Compound  Symmetry  System  Functional  Remark  Result
K3BiO3  P2_13, cubic  Cd_Bi defect, site fraction 1/4  mBJ  -  total magnetization of the cell 1 μB; max. atomic spin moment ms 0.352 μB
ordered Hf0.4Zr0.6S2  -  As_S defect (site 1 of 5) in a sheet, x_As = 5%  PBEsol  doubtful  total magnetization of the cell 0.330 μB; max. atomic spin moment ms 0.049 μB
thortveitite (Sc2Si2O7)  C2/m, monoclinic  Hf_Sc defect, site fraction 1/6  PBE  doubtful: the moment doesn't fit the electron count, so bands are partly filled on this k-mesh  total magnetization of the cell 0.852 μB; max. atomic spin moment ms 0.148 μB
nevskite (BiSe)  -  Pb_Bi defect (site 1 of 3), site fraction 1/18  rev-vdW-DF2  doubtful  total magnetization of the cell 0.480 μB; max. atomic spin moment ms 0.035 μB
MnS  R-3m, rhombohedral  neutral Mn_i defect, 28-site supercell  LDA  -  total magnetization of the cell 3 μB; max. atomic spin moment ms 4.305 μB
BSbO4  I4_1/amd, tetragonal  Mo_Sb defect, x_Mo = 12.5%  r²SCAN  -  total magnetization of the cell 1 μB
GeBi2Sb2Se7  P3m1, trigonal  Sn_Bi defect (site 1 of 2), site fraction 1/6  rVV10  doubtful  total magnetization of the cell 0.329 μB; max. atomic spin moment ms 0.042 μB
Tl3ClBr2  P-6m2, hexagonal  Pb_Tl defect (next to 6 Br), biaxially strained by -2.4% in the ordered crystal's own (0001) plane, 1 out of 12  PBE  doubtful  total magnetization of the cell 0.333 μB; max. atomic spin moment ms 0.070 μB
ZnPb3O4  P4mm, tetragonal  In_Pb defect (site 3 of 3), x_In = 8.33%  PBE+D3(BJ)  -  total magnetization of the cell 1.001 μB; max. atomic spin moment ms 0.256 μB
Na2TaNbO6  R3  Cd substituting for Na (site 2 of 2), 1 in 6  PBEsol  doubtful  total magnetization of the cell 0.186 μB; max. atomic spin moment ms 0.037 μB
LiMnVO4  Cmcm, orthorhombic  N_O defect (4-fold site), x_N = 4.17%  PBE+U  not the ground state  total magnetization of the cell 29 μB; max. atomic spin moment ms 4.606 μB
VOF  R-3m, rhombohedral  Pb_V defect, site fraction 1/8  PBEsol+U  -  total magnetization of the cell 13 μB; max. atomic spin moment ms 1.931 μB
Sn3S5Se  P3m1  As substituting for S (site 5 of 5), 1 in 20  r2SCAN+rVV10  -  total magnetization of the cell 1 μB; max. atomic spin moment ms 0.257 μB
GaInN2  P3m1  neutral In vacancy, 36-atom cell  PBEsol  -  total magnetization of the cell 3 μB; max. atomic spin moment ms 0.509 μB
GeSiO4  P21212  Ga substituting for Ge, 1 in 4  PBE  doubtful: the moment doesn't fit the electron count, so bands are partly filled on this k-mesh  total magnetization of the cell 0.874 μB; max. atomic spin moment ms 0.090 μB
Zn2SSe  P-4m2  neutral Zn vacancy, under -0.8% of biaxial strain in the (001) plane, 32-atom cell  LDA  doubtful: the moment doesn't fit the electron count, so bands are partly filled on this k-mesh  total magnetization of the cell 0.834 μB; max. atomic spin moment ms 0.187 μB